Computed values

| Compound | Case | Method | Remark | Arrhenius E_a of the reaction from the adsorbed state at 250 °C [eV] | log10 of the prefactor of the reaction from the adsorbed state in s⁻¹ at 250 °C | Decadic logarithm of the rate coefficient in s⁻¹ for reaction out of the adsorbed state at 250 °C | log10 of the reactive sticking probability at 250 °C |
|---|---|---|---|---|---|---|---|
| disordered RuO2 on Ru(0001) with an OH density of 3.8 nm⁻² (ruthenium native-oxide model) | reaction C2H3O2* + H2O → AcOH + OH* at a full inhibitor layer of acetic acid (bound by AcOH + OH* → C2H3O2* + H2O; 3.8 per nm²), A = 1.57 nm², P = 10 Pa | transition-state theory on r²SCAN+rVV10 | this method missed its lab check on layers' densities and losses; its electronic state is in doubt; one patch of a glass that a learned potential made; other bonds change too; with estimated vibrations | 1.63 | 16.0 | 0.3 | -7.9 |